Calculated properties

Mg2HgIn2Pb (No. 6), biaxially strained by -3% in the (010) plane by DFT-PBEsol (remark: doubtful) => elastic strain energy 9.517 meV/atom